a-C:H with 36 at.% H (modeled as C$_{96}$H$_{54}$), one Ne atom, most favorable site in one cell, center to nearest glass atom 2.71 Å before insertion, shortest contact after insertion 2.72 Å for Ne–H / PBE0-D3(BJ) on r2SCAN+rVV10 geometries (remark: not checked against measurements; the glass is a bond-switching model) / binding energy of the dissolved species in the host (free gas as zero, negative if bound): -0.09 eV
hybrid organosilica glass (SiCOH) with CH$_{2}$ substituted for one in four bridging oxygens (simulation cell Si$_{32}$C$_{16}$O$_{48}$H$_{32}$), one HF molecule, most favorable site in one cell, center to nearest glass atom 2.44 Å before insertion, shortest contact after insertion 1.61 Å for H–O / r2SCAN on r2SCAN+rVV10 geometries (remark: not checked against measurements; the glass is a bond-switching model) / binding energy of the dissolved species in the host (free gas as zero, negative if bound): -0.53 eV
interstitially incorporated In in amorphous Si$_{2}$N$_{2}$O, charge state 0, ground-state site in each structural model, averaged over models / HSE06 on r2SCAN geometries (remark: not checked against measurements; a learned potential made the glass; charge or spin leaves the guest in some cells; the guest binds to a flaw of the glass in some cells) / solution energy with a gas-phase In atom as reference: -0.17 eV
titanium(III) nitride (No. 225), Pd atom occupying a N lattice site (PdN) / r²SCAN (remark: not checked against measurements) / Pd impurity formation energy, referenced to bulk Pd and N$_{2}$: 7.04 eV
tantalum heminitride (No. 162), H trapped at a vacancy of N, lowest-energy V_N site, H neighbors: 6 Ta, incl. E$_{f}$(V_N), μ_H from H$_{2}$(g), μ_N from pure N / r²SCAN (remark: not checked against measurements) / solution energy E$_{sol}$ excluding zero-point energy: 2.95 eV / heat of solution with zero-point correction: 2.96 eV
a-Si$_{4}$O$_{5}$N$_{2}$, one triplet O2 molecule, lowest-energy site in one cell, centered 2.77 Å from the nearest atom of the pristine glass, shortest O–O contact 2.81 Å / PBE0-D3(BJ) on r2SCAN+rVV10 geometries (remark: not checked against measurements; a learned potential made the glass; the search can miss sites where the gas takes an electron or reacts) / binding energy of the dissolved species in the host (free gas as zero, negative if bound): -0.08 eV
copper dialuminide (No. 140), W atom occupying an Al lattice site (WAl), Δμ$_{i}$ ≤ 0 and vacancy E$_{f}$ ≥ 0 as the only bounds on the rich limits, no limits from other compounds / PBEsol on r2SCAN geometries (remark: not checked against measurements) / W impurity formation energy in the Cu-rich limit, referenced to bulk W: 1.10 eV / W impurity formation energy in the Al-rich limit, referenced to bulk W: 1.36 eV
hafnium(IV) carbide (No. 225), Cu atom occupying a C lattice site (CuC), Δμ$_{i}$ ≤ 0 and vacancy E$_{f}$ ≥ 0 as the only bounds on the rich limits, no limits from other compounds / r²SCAN (remark: not checked against measurements) / Cu impurity formation energy in the Hf-rich limit, referenced to bulk Cu: 2.19 eV / Cu impurity formation energy in the C-rich limit, referenced to bulk Cu: 3.63 eV
ruthenium monosilicide (No. 221), B trapped at a vacancy of Ru, B next to 2 Si and 4 Ru, host Si displaced off the lattice sites, including the vacancy's formation, B taken from α-rhombohedral B, removed Ru referred to the pure element / PBEsol on rescaled r2SCAN geometries (remark: not checked against measurements) / solution energy E$_{sol}$ excluding zero-point energy: 4.01 eV
a-HfO$_{2}$, one Ne atom, most favorable site in one cell, center to nearest glass atom 1.71 Å before insertion, shortest contact after insertion 2.43 Å for Ne–O / r2SCAN on r2SCAN+rVV10 geometries (remark: not checked against measurements; a learned potential made the glass; bonds of the glass change) / binding energy of the dissolved species in the host (free gas as zero, negative if bound): 1.14 eV
an extra La atom in hydrogenated amorphous silicon carbide (SiC:H) with 42% H, charge +1, Fermi level at mid-gap, mean over cells' lowest sites / r²SCAN (remark: not checked against measurements; the glass is a bond-switching model) / solution energy referenced to bulk La: 0.27 eV / solution energy with a gas-phase La atom as reference: -3.66 eV
an extra La atom in amorphous TiO2, charge +3, Fermi level at mid-gap, mean over cells' lowest sites / PBEsol on r2SCAN geometries (remark: not checked against measurements; a learned potential made the glass) / solution energy referenced to bulk La: -8.70 eV / solution energy with a gas-phase La atom as reference: -13.44 eV
amorphous Si2N2O, one H2 molecule, at one cell's lowest site, centred 2.46 Å from the nearest atom of the undisturbed glass, closest contact H to O 2.21 Å / PBE0-D3(BJ) on r2SCAN+rVV10 geometries (remark: not checked against measurements; a learned potential made the glass) / binding energy of the dissolved species in the host (free gas as zero, negative if bound): -0.02 eV
an extra Sb atom in amorphous Si2N2O, charge +3, Fermi level at mid-gap, mean over cells' lowest sites / DD-PBE0 on r2SCAN geometries (remark: not checked against measurements; a learned potential made the glass; the guest binds to a flaw of the glass in some cells) / solution energy with a gas-phase Sb atom as reference: 3.13 eV
interstitially incorporated Ir in amorphous HfSiO$_{4}$, charge state +3, E$_{F}$ at midgap, averaged over the lowest-energy site of each cell / HSE06 on r2SCAN geometries (remark: not checked against measurements; a learned potential made the glass) / solution energy with a gas-phase Ir atom as reference: -1.86 eV
extra Cu atom in PSG with P:Si = 1:8, charge state 0, ground-state site in each structural model, averaged over models / HSE06 on r2SCAN geometries (remark: not checked against measurements; the glass is a bond-switching model) / solution energy with a gas-phase Cu atom as reference: -0.26 eV